According to GGA-PBEsol, hexagonal MoAl5 (P6322) has a near-Fermi-level density of states (DOS, window half-width ≈ 0.4 eV) of 0.200 states/eV per atom, a Voigt–Reuss–Hill shear modulus of 100.0 GPa, a Young's modulus (Voigt–Reuss–Hill average) of 237.7 GPa, a C11 of 244.7 GPa, a C12 of 64.97 GPa and a C13 of 60.47 GPa.
At the rSCAN level, wurtzite InN (P63mc) (remark: doubtful: so small a gap may close between the k-points) shows a calculated energy band gap of 0.09 eV. In the lab, it shows a band gap of 0.68 eV (300 K, direct).